1. Al3Ta (I4/mmm), stoichiometric crystal, D022 structure: PBEsol + transition-state theory with r2SCAN vibrations (remark: the same calculation in r2SCAN missed its lab check on diffusion in compounds; a lower path may exist) Arrhenius activation energy at 300 °C of the net-transport (not tracer) diffusivity of Al (in the basal plane) 2.63 eV, log10 of the net-transport (not tracer) diffusivity of Al in cm²/s at 100 °C (in the basal plane) -36.8, log10 of the net-transport (not tracer) diffusivity of Al in cm²/s at 300 °C (in the basal plane) -24.4, log10 of the net-transport (not tracer) diffusivity of Al in cm²/s at 400 °C (in the basal plane) -21.0